Computed values

Ti4AgC3 (#194) was studied in SevenNet-l3i5 (machine-learned potential), where its elastic stiffness constant C44 equals 65.20 GPa and its Poisson's ratio (Voigt–Reuss–Hill average) equals 0.278.
Within r²SCAN+SOC, AgInSe2 (#166) is found to have a calculated HOMO-LUMO energy gap ΔEHL of 0.000 eV.
Within DFT (LDA), CoNi2 (#71) (remark: doubtful: it includes the strain energy of another functional's geometry) is found to have a formation energy from the elements of 0.00 eV/atom.
Within DFT (LDA), the (10-10) surface of PdFeTe2 (P-3m1) (10.3 Å film) is found to have a D(E) averaged from about 0.2 eV below to about 0.2 eV above EF of 1.068 states/eV per atom, a spin polarisation in the vicinity of the Fermi level of -60.14 % and a largest local magnetic moment (spin contribution) of 2.013 μ_B.
Within GAM, Cd2SnGeP3As (#1) is found to have an average volume per atom of 25.8 Å³/atom.
AgCd2GaSe4 (#42) was studied in AM05, where its calculated band gap equals 0.51 eV. Experimentally, AgCd2GaSe4 (phase not stated) has a band gap of 1.7 eV (293 K, approximate value).
Within DFT-HSE06, a (101) slab of Zr6C2N (about 10 Å thick ({301} on the underlying tetragonal axes), with Ge for the outermost C) is found to have a calculated band gap of 0.00 eV.
Nb substituting for Si in Cu2ZnSiSe4 (Pmn21) (1 in 4) was studied in DFT-PBEsol, where its total spin magnetic moment of the cell equals 1 μ_B and its largest local magnetic moment (spin contribution) equals 0.617 μ_B.
A neutral native In interstitial in MgLa2InN (#123) (30-atom cell) was studied in DFT-HSE06, where its D(E) averaged from about 0.4 eV below to about 0.4 eV above EF equals 0.301 states/eV per atom.
Substitutional N on the C site in MgLa2MnC (#123) (1 in 6) was studied in DFT-r2SCAN, where its D(E) averaged from about 0.4 eV below to about 0.4 eV above EF equals 0.660 states/eV per atom, its spin polarisation in the vicinity of the Fermi level equals 7.09 %, its total spin magnetic moment of the cell equals 14.03 μ_B and its largest local magnetic moment (spin contribution) equals 3.229 μ_B.
Within CAM-B3LYP, BaCu2O2 (I41/amd) is found to have a calculated largest gap near EF of 5.657 eV and a calculated HOMO-LUMO energy gap ΔEHL of 5.657 eV.
Within DFT-PBEsol, CsRbNiBi2 (#63) is found to have an average volume per atom of 36.0 Å³/atom.